Calculations on the rupture of the Si–N linkage upon OH⁻ attack on Si(OH)3–N(SiH3)2 (a molecular model of silicon nitride) in aqueous media (1 M etchant, 3 more waters treated explicitly, associative channel) with ωB97M-V/C-PCM//B3LYP-D4 (remark: this method missed its lab check; ωB97M-V's Si-N barriers are far below those from measured etch rates) yield a maximum Gibbs energy rise from the reactants or any minimum to a later transition state at 25 °C of 65.9 kJ/mol and a per-bond log10 TST rate (rate in s⁻¹) for 1 M etchant at T = 25 °C of 1.2. Calculations on the Ge–Si bond-breaking step in the wet etching of SiGe (modeled by the Ge(SiH3)(OH)2-SiH3 cluster) by aqueous HO2⁻ with retention of the etchant's O–O bond (3 additional explicit water molecules, 1 M etchant, associative pathway, not the lowest path found) with LC-ωPBE-D3(BJ)/SMD//B3LYP-D4 (remark: this method missed its lab check; rough, as a constrained structure stands in for a saddle; ωB97M-V's barriers for Ge and SiGe are far above those from measured etch rates) yield a maximum Gibbs energy rise from the reactants or any minimum to a later transition state at 25 °C of 103.7 kJ/mol. Calculations on the aqueous cleavage of the Si-N bond of Si(NH2)(OH)2-NHSiH3 (a cluster model of silicon nitride) by HF with H3O⁺ (3 further explicit waters, etchant at 1 mol/L, its parts already together, associative path) with LC-ωPBE-D3(BJ)/SMD//B3LYP-D4 (remark: this method missed its lab check; probably overstates the barrier, as another protonated group would leave first; rough, as its top isn't a saddle; ωB97M-V's Si-N barriers are far below those from measured etch rates) yield a maximum Gibbs energy rise from the reactants or any minimum to a later transition state at 25 °C of 26.1 kJ/mol and a log10(k_Eyring/s⁻¹) per bond at 25 °C with 1 mol/L pre-associated etchant of 8.2. Calculations on the reaction in which H2PO4⁻ helps water split the Si–N bond of the silicon nitride model fragment Si(NH2)3-NHSiH3 in an aqueous medium (1 M etchant, 3 more waters treated explicitly, associative channel) with LC-ωPBE-D3(BJ)/SMD//B3LYP-D4 (remark: this method missed its lab check; another path, with a much lower barrier, may be taken instead; ωB97M-V's Si-N barriers are far below those from measured etch rates) yield a maximum Gibbs energy rise from the reactants or any minimum to a later transition state at 25 °C of 39.0 kJ/mol and a per-bond log10 TST rate (rate in s⁻¹) for 1 M etchant at T = 25 °C of 6.0. With ωB97M-V/C-PCM//B3LYP-D4, we obtain for the aqueous cleavage of the Si-O bond of Si(OH)2-O in the ring Si(OH)2O(Si(OH)2O)2 (a cluster model of strained SiO2) by F⁻ (1 M etchant, 3 more waters treated explicitly, associative channel) (remark: this method missed its lab check) a maximum Gibbs energy rise from the reactants or any minimum to a later transition state at 25 °C of 48.6 kJ/mol and a per-bond log10 TST rate (rate in s⁻¹) for 1 M etchant at T = 25 °C of 4.3. With PBE0-D3(BJ)/SMD//B3LYP-D4, we obtain for HF2⁻-induced Si–C bond scission in Si(OH)2F–CH3 (low-k OSG cluster model) in aqueous solution (explicit solvation by 3 extra waters, 1 molar etchant, direct channel, not via an adduct) (remark: this method missed its lab check) a maximum Gibbs energy rise from the reactants or any minimum to a later transition state at 25 °C of 146.2 kJ/mol and a per-bond log10 TST rate (rate in s⁻¹) for 1 M etchant at T = 25 °C of -12.8. Calculations on the aqueous-phase water attack that breaks the Si-N bond of the Si oxynitride model cluster Si(OSiH3)2(OH)-NHSiH3 (pure water, 3 explicit water molecules added, via the associative pathway) with ωB97M-V/C-PCM//B3LYP-D4 (remark: this method missed its lab check; ωB97M-V's Si-N barriers are far below those from measured etch rates) yield a maximum Gibbs energy rise from the reactants or any minimum to a later transition state at 25 °C of 92.1 kJ/mol and a per-bond log10 TST rate (rate in s⁻¹) in water alone at T = 25 °C of -3.3. Calculations on the cleavage of the Si–O bond of Si(OH)F2-OH by HF in the presence of H3O⁺ in water (associative alternative to the most favorable pathway found, 1 M etchant as a preformed complex, 3 added explicit waters) with ωB97M-V/C-PCM//B3LYP-D4 (remark: this method missed its lab check) yield a maximum Gibbs energy rise from the reactants or any minimum to a later transition state at 25 °C of 56.3 kJ/mol. With r²SCAN-D4/SMD//B3LYP-D4, we obtain for NH3-assisted hydrolysis of the Ge–Ge bond in the germanium cluster model Ge(GeH3)(OH)2-GeH3 in aqueous solution (1 M etchant, 3 more waters treated explicitly, associative channel) (remark: this method missed its lab check; ωB97M-V's barriers for Ge and SiGe are far above those from measured etch rates) a maximum Gibbs energy rise from the reactants or any minimum to a later transition state at 25 °C of 85.0 kJ/mol and a per-bond log10 TST rate (rate in s⁻¹) for 1 M etchant at T = 25 °C of -2.1. With ωB97M-V/SMD//B3LYP-D4, we obtain for the aqueous cleavage of the Si-N bond of Si(NH2)2(OH)-NHSiH3 (a cluster model of silicon nitride) by water (helped by NH4⁺) (3 additional explicit water molecules, 1 M etchant, associative pathway, not the lowest path found) (remark: this method missed its lab check; a structure keeps a stray imaginary mode; ωB97M-V's Si-N barriers are far below those from measured etch rates) a maximum Gibbs energy rise from the reactants or any minimum to a later transition state at 25 °C of 43.6 kJ/mol. Calculations on the aqueous cleavage of the Si-C bond of Si(CH3)3-CH3 (a cluster model of a low-k organosilicate) by acid hydrolysis with H3O⁺ (3 further explicit waters, etchant at 1 mol/L, dissociative path) with DLPNO-CCSD(T)/CBS//B3LYP-D4 plus ωB97M-V/SMD solvation (remark: this method missed its lab check; probably too high, as the hydronium must stay beside the bond) yield a maximum Gibbs energy rise from the reactants or any minimum to a later transition state at 25 °C of 166.1 kJ/mol and a per-bond log10 TST rate (rate in s⁻¹) for 1 M etchant at T = 25 °C of -16.3. Calculations on the aqueous cleavage of the Si-Si bond of SiHF2-SiH3 (a cluster model of silicon) by HF (3 further explicit waters, etchant at 1 mol/L, associative path) with PBE0-D3(BJ)/SMD//B3LYP-D4 (remark: this method missed its lab check) yield a maximum Gibbs energy rise from the reactants or any minimum to a later transition state at 25 °C of 78.2 kJ/mol and a per-bond log10 TST rate (rate in s⁻¹) for 1 M etchant at T = 25 °C of -0.9.